Computed values

Crystal & Symmetry & System & Theory & Remark & Result \\
\hline
BiB2O4F & P32 & Ge substituting for B (next to 1 F and 3 O), 1 in 6 & TM & doubtful: it includes the strain energy of another functional's geometry & substitution energy E$_{sub}$ 4.1 eV \\
RhNiCu2 & I-4m2 & - & HSE06 & - & magnetic moment per atom 0.3 Bohr magnetons per atom \\